Computed values

CdZn2WAs4 [I-42m], on the lattice of MgZn2WAs4; r2SCAN+SOC; calculated VBM–CBM gap 0.0 eV
Al3P2Sb [I-4m2]; QSGW; calculated VBM–CBM gap 1.8 eV
Li₂Zn₂AsP [Cm], +2.4% uniaxial strain along [100], other dimensions held; HSE; calculated VBM–CBM gap 1.7 eV
Ga₆AlP₃As₄ [R3m]; HISS; calculated VBM–CBM gap 2.1 eV
Mg₂Zn₄Se₃Te₃ [P3m1]; HSE; calculated VBM–CBM gap 1.6 eV
VFeF₆ [R3̄], +2% biaxial strain in the (0001) plane, other dimensions held; r²SCAN; calculated VBM–CBM gap 0.3 eV
RbCdAlBr6 [P312]; HSE; calculated VBM–CBM gap 4.5 eV
CdIr₂Sn₂ [P3̄m1]; r2SCAN+D3(BJ)-ATM; calculated VBM–CBM gap 0.0 eV
NaRb₂TlCl₆ [R3̄]; HSE; calculated VBM–CBM gap 3.3 eV
B₇N₄P₃ [I4̄m2], at 4.5 GPa; DFT-LDA; calculated VBM–CBM gap 0.7 eV
GaAlN₂ [P4/mmm], -1.5% uniaxial strain along [100]; HSE; calculated VBM–CBM gap 2.6 eV
CuTi2P3 [P-4m2]; HSE; calculated VBM–CBM gap 0.0 eV
Eu₄Pt [P2/m]; GGA-PBEsol; calculated VBM–CBM gap 0.0 eV
MgHgZn₂Se₄ [I4̄2m]; r2SCAN+D4; calculated VBM–CBM gap 1.4 eV
MgCd2HgTe4 [Pm], at 2 GPa; PBEsol+SOC; calculated VBM–CBM gap 0.3 eV
ZnHgTe₂ [P3m1]; r2SCAN+SOC (remark: doubtful: the gap is so narrow that the bands may be crossed or inverted); calculated VBM–CBM gap 0.1 eV